Simulation summary

GdCoTeO<sub>6</sub> in P-31c by r2SCAN+U shifted to the HSE06 gap => zero-frequency electronic refractive index 2.01, high-frequency dielectric constant 4.04, RI at 589 nm 2.05, long-wavelength birefringence 0.076, 589 nm birefringence 0.086, Abbe number (ν<sub>d</sub>) 32
elpasolite-type Rb<sub>2</sub>NaAlF<sub>6</sub> by DFT-r2SCAN => n(Rb 4p) per atom summed over filled states 5.9, DOS-weighted average of E − E<sub>VBM</sub> over occupied Rb 4p states -6.51 eV, n(Al 3p) per atom summed over filled states 0.5, DOS-weighted average of E − E<sub>VBM</sub> over occupied Al 3p states -2.75 eV, n(F 2p) per atom summed over filled states 5.8, DOS-weighted average of E − E<sub>VBM</sub> over occupied F 2p states -1.22 eV
LaCrTiO<sub>6</sub> in P-31c by r2SCAN+U => calculated band gap 0.46 eV
K2NaPuF6 in P21/c by DFT-r2SCAN => cell volume per atom 17.2 Å3/atom
YbCrMnP<sub>2</sub> in I-4m2 by DFT-r2SCAN => optical dielectric constant (real part, 633 nm) 5.5, imaginary dielectric function ε<sub>2</sub>(633 nm) 14
K3TlBi2Se6 in C2/m by r2SCAN+rVV10 => principal EFG component V<sub>zz</sub> at the Tl site 2.26 ×10²¹ V/m², Tl quadrupolar asymmetry parameter η<sub>Q</sub> 0.01, principal EFG component V<sub>zz</sub> at the Bi site 1.38 ×10²¹ V/m², Bi quadrupolar asymmetry parameter η<sub>Q</sub> 0.06, Bi quadrupolar coupling magnitude 14.1 MHz, highest zero-field quadrupole resonance frequency of the Bi nuclei 2.35 MHz
Sr<sub>2</sub>PdIn<sub>6</sub> in P-3m1 by DFT-r2SCAN => σ<sub>abs</sub>/V for a small spherical nanoparticle in water at λ = 400–700 nm 21 μm²/μm³, σ<sub>abs</sub>/V for a small spherical nanoparticle in water at λ = 700–1350 nm 3.5 μm²/μm³
BaHg in Pm-3m by DFT-r2SCAN => position of the reflectivity dip 400 nm, reflectivity at the dip 51 %